Simulation summary

Crystal & Symmetry & System & Method & Average N–Ga bond length (4 bonds of the defect N, 64-site supercell, single k-point) [Å] & net integrated spin magnetization [μ_B] \\
\hline
zinc-blende GaAs & F-43m & N on As's site next to a vacancy of As, charge -1, C1 symmetry & DFT-r2SCAN & 2.080 & 0 \\